Q: What does DFT (PBEsol) give for Ba2HfPbO6 (P4/mmm) (+1.5% biaxial strain in the (001) plane, other dimensions held)?
A: The mean electron effective mass is 0.17 electron masses.

Task: estimate the DFT (PBE) result for Mg2CdZnS4 (Cm).
Answer: mean electron effective mass 0.21 electron masses

Task: estimate the DFT (PBEsol) result for TiSi3O8 (P-4m2, No. 115) (lattice fixed to that of GeSi3O8) (remark: doubtful).
Answer: mean electron effective mass 2.11 electron masses

Task: estimate the r²SCAN+rVV10 result for SnSi3O8 (Immm).
Answer: mean electron effective mass 0.35 electron masses

Task: estimate the DFT (PBEsol) result for ordered GaP0.4As0.4Sb0.2 (Cm, No. 8).
Answer: mean electron effective mass 0.05 electron masses

Q: What does DFT (PBEsol) give for ordered Hf0.25Zr0.25Ti0.5O2 (Imm2, No. 44) (biaxial ε∥ = +1.6%, (001) plane) (remark: doubtful)?
A: The mean electron effective mass is 1.27 electron masses.

Task: estimate the PBE+D3(BJ) result for ordered MoS1.5Se0.5 (P-3m1, No. 164) (biaxial ε∥ = +2%, (0001) plane) (remark: doubtful).
Answer: mean electron effective mass 0.80 electron masses

Q: What does PBE+D3(BJ) give for HfSnSe4 (P-3m1, No. 164) (biaxial ε∥ = +0.8%, (0001) plane) (remark: doubtful: the gap is so narrow that the bands may be inverted)?
A: The mean electron effective mass is 0.37 electron masses.

Q: What does DFT-LDA give for LuInTa2O8 (P2)?
A: The mean electron effective mass is 2.02 electron masses.

Task: estimate the DFT (PBEsol) result for ordered Cd0.8Hg0.2S (P3m1, No. 156) (+1.6% uniaxial deformation along [0001], cell otherwise fixed).
Answer: mean electron effective mass 0.08 electron masses

Task: estimate the DFT (PBE) result for ordered Sn0.5Ge0.5S0.25Te0.75 (Cm, No. 8) (remark: doubtful).
Answer: mean electron effective mass 0.35 electron masses

Q: What does DFT (PBEsol) give for BaPbTi2O6 (P4/mmm, No. 123) (remark: doubtful)?
A: The mean electron effective mass is 0.63 electron masses.

Task: estimate the DFT (PBEsol) result for Ge2ZrTiO6 (R3m) (remark: doubtful).
Answer: mean electron effective mass 1.43 electron masses

Task: estimate the rVV10 result for a 2D slab of In3AlGa2Se6.
Answer: mean electron effective mass 0.17 electron masses

Q: What does GFN1-xTB (tight binding) give for ordered Ge0.1875Si0.8125 (Cm, No. 8) (+2% uniaxial deformation along [100], cell otherwise fixed)?
A: The mean electron effective mass is 0.37 electron masses.

Task: estimate the DFT (PBEsol) result for cubic CdF2 (-3% strain applied along the [110] axis).
Answer: mean electron effective mass 0.37 electron masses
Experiment gives unstrained CdF2 (Fm-3m) an electron mass of 0.4 m_e.

Q: What does r2SCAN meta-GGA give for Li2VNbO6 (R-3, No. 148) (lattice fixed to that of Li2TaNbO6)?
A: The mean electron effective mass is 0.57 electron masses.

Task: estimate the DFT (PBE) result for alpha-Rh2O3.
Answer: mean electron effective mass 2.64 electron masses

Q: What does revPBE give for YScGaN3 (P3m1) (+2% uniaxial strain along [11-20]) (remark: doubtful)?
A: The mean electron effective mass is 0.35 electron masses.

Task: estimate the DFT (PBE) result for ordered Sc0.5In0.25Al0.25N (P2/m, No. 10) (biaxial ε∥ = -2%, (010) plane) (remark: doubtful).
Answer: mean electron effective mass 0.51 electron masses

Q: What does DFT (PBEsol) give for ordered Cd0.5Zn0.5S (P3m1, No. 156)?
A: The mean electron effective mass is 0.14 electron masses.

Q: What does DFT (PBE) give for ordered Ge0.75Si0.25O2 (Cmmm, No. 65) (biaxial ε∥ = +1%, (100) plane)?
A: The mean electron effective mass is 0.25 electron masses.

Q: What does DFT (PBEsol) give for AgTaO3 (Pm-3m) (+4.5% biaxial strain in the (001) plane)?
A: The mean electron effective mass is 0.32 electron masses.

Q: What does DFT (PBE) give for InGaAl2O6 (Cm) (+3% biaxial strain in the (010) plane)?
A: The mean electron effective mass is 0.29 electron masses.

Q: What does r2SCAN meta-GGA give for BaPbZr2O6 (Fm-3m, No. 225)?
A: The mean electron effective mass is 0.39 electron masses.

Q: What does DFT-LDA give for ordered GeS0.5Se0.25Te0.25 (Pm, No. 6) (biaxial ε∥ = +2%, (001) plane)?
A: The mean electron effective mass is 0.21 electron masses.

Task: estimate the r2SCAN meta-GGA result for Cs2SiCl2F4 (I4/mmm, No. 139) (biaxial ε∥ = +0.5%, (110) plane).
Answer: mean electron effective mass 0.51 electron masses

Task: estimate the DFT (PBE) result for Na3WN3 (Cc, No. 9) ((010) in-plane biaxial strain of +1.5%, no out-of-plane cell relaxation).
Answer: mean electron effective mass 0.75 electron masses

Q: What does DFT (PBE) give for Na2NiTiO4 (P2/m, No. 10) (biaxial ε∥ = +1.5%, (100) plane) (remark: doubtful)?
A: The mean electron effective mass is 1.88 electron masses.

Task: estimate the DFT (PBE) result for Li8HfO6 (R-3, No. 148) (+3% uniaxial deformation along [0001], cell otherwise fixed).
Answer: mean electron effective mass 0.65 electron masses

Task: estimate the PBEsol+D3(BJ) result for Al2Se3 (R3, No. 146).
Answer: mean electron effective mass 0.18 electron masses

Q: What does GLLB-SC give for ordered Ge0.5Si0.5O2 (Cmmm, No. 65) (at a pressure of 4 GPa)?
A: The mean electron effective mass is 0.39 electron masses.